Simulation summary

- KSrP in Pnma: r2SCAN+rVV10 electron effective mass 0.28 m_e
- Sn4SiS6 in Cc, no. 9: r2SCAN+rVV10 electron effective mass 1.20 m_e
- BaYSe2F in P4/mmm, no. 123: r2SCAN+rVV10 electron effective mass 0.36 m_e
- C8H10K2N2Zn in C2/c: r2SCAN+rVV10 electron effective mass 5.00 m_e
- (NH4)2CuCl4·2H2O in P42/mnm: r2SCAN+rVV10 electron effective mass 24.00 m_e
- CsLiHg2Br6 in R-3, no. 148: r2SCAN+rVV10 electron effective mass 0.54 m_e
- Li2BaSe2 in I4/mmm, no. 139: r2SCAN electron effective mass 0.58 m_e
- Ag3(AsF6)I2 in C2/m, no. 12: r2SCAN+rVV10 electron effective mass 0.40 m_e
- Ba5OSe4 in I4, no. 79: r2SCAN+rVV10 electron effective mass 0.57 m_e
- Zn4SiS6 in Cc, no. 9: r2SCAN electron effective mass 0.28 m_e
- CaCrO2I in C2/m, no. 12: r2SCAN+U electron effective mass 1.90 m_e
- Na2PdF5 in C2/m, no. 12: r2SCAN electron effective mass 0.85 m_e
- NaBa2YTe4 in P2/m, no. 10: r2SCAN+rVV10 electron effective mass 0.41 m_e
- CsNaSn2Br6 in R3, no. 146: r2SCAN+rVV10 electron effective mass 0.63 m_e
- Li4Mn3Sb(PO4)4 in P1, no. 1: r2SCAN+U electron effective mass 12.00 m_e
- Na6CuF8 in I4/mmm, no. 139: r2SCAN electron effective mass 17.00 m_e
- K2WBr4Cl2 in C2/m, no. 12: r2SCAN+U+rVV10 electron effective mass 5.10 m_e
- TlCdBr2Cl in P4/mmm, no. 123: r2SCAN+rVV10 electron effective mass 0.23 m_e
- LiPr(SO4)2 in P21/c, no. 14: r2SCAN electron effective mass 2.50 m_e
- Tl2PuSbTe4 in P2/m, no. 10: r2SCAN+rVV10 electron effective mass 5.10 m_e
- TlBaUSe4 in I4mm, no. 107: r2SCAN+rVV10 electron effective mass 3.40 m_e
- Cs2HgI2F2 in I4/mmm: r2SCAN+rVV10 electron effective mass 0.46 m_e
- C6H5N3OS in P21, no. 4: r2SCAN+rVV10 electron effective mass 21.00 m_e
- Ba2Sr2Bi2S in I4/mmm, no. 139: r2SCAN+rVV10 electron effective mass 0.29 m_e
- MgSe2O5 in Pbcn: r2SCAN electron effective mass 1.30 m_e
- In2AlCrTe6 in C2/c: r2SCAN+rVV10 electron effective mass 1.60 m_e
- Cs2Bi(CO3)2 in C2/m, no. 12: r2SCAN electron effective mass 39.00 m_e
- Ca2FeH6 in Fm-3m, no. 225: r2SCAN electron effective mass 1.10 m_e
- huntite-type LaFe3(BO3)4: r2SCAN+U electron effective mass 44.00 m_e
- Sr8AsP3Br4 in R-3m, no. 166: r2SCAN+rVV10 electron effective mass 0.46 m_e
- ZnBeTe2 in I-42d, no. 122: r2SCAN+rVV10 electron effective mass 0.38 m_e
- LaYO2Te in I4mm, no. 107: r2SCAN electron effective mass 3.50 m_e